{"formula": "a free-standing (010) film of 4 cation layers cut from polar orthorhombic (Pca21) HfO2", "case": "polar axis c, in-plane lattice relaxed, with areas as cut, bare", "xc": "one-shot HSE06 on r2SCAN+rVV10 orbitals and geometries", "remark": "not checked against measurements; the k-mesh can miss a band edge", "bulk-referenced electron affinity (average of the two surfaces) [eV]": 2.47}
{"formula": "an adatom of F on free-standing monolayer 1T-ZrS2", "xc": "dielectric-dependent range-separated hybrid r2SCAN", "favored charge state with the Fermi energy at the gap centre [e]": -1, "most positive stable charge state [e]": 1, "most negative stable charge state [e]": -1}
{"formula": "clean tungsten (110) surface", "case": "reaction HfCp(NMe2)3 → C11H22HfN3* + H* (by C-H scission; HfCp(NMe2)3 = (cyclopentadienyl)tris(dimethylamido)hafnium) at a full inhibitor layer of methanesulfonic acid (bound by MeSO3H → CH3SO3* + ½ H2; 6.1 per nm²), 1.48 nm² surface unit cell, gas-phase pressure of 10 Pa", "xc": "transition-state theory on r2SCAN+rVV10", "remark": "not checked against measurements; a product has no bond to the surface, and might desorb; an inhibitor lifts off the surface, over an unknown barrier; an unconfirmed saddle; includes a rearrangement of the surface; the inhibitors move aside, over an unknown barrier; with estimated vibrations", "log10 of the reverse rate constant in s⁻¹ at 250 °C": 5.5}
{"formula": "Zr replacing Al at the 180° (10-10) DW in wurtzite-phase AlN", "case": "zigzag IDB*, defect charge +1 e, 1 defect/185 Å² of domain wall, wall constrained to stay flat while moving", "xc": "PBEsol on r2SCAN+rVV10 geometries", "remark": "not checked against measurements; uncorrected for its images' field, which can attract the wall", "E_a for the wall step through the defect, easier direction [eV]": 5.071, "ΔE‡ of the domain-wall step through the defect, harder direction [eV]": 5.094, "ΔE_barrier for the DW to pass the defect, overall, easier direction [eV]": 5.644, "overall DW propagation barrier across the defect site (harder direction) [eV]": 5.647}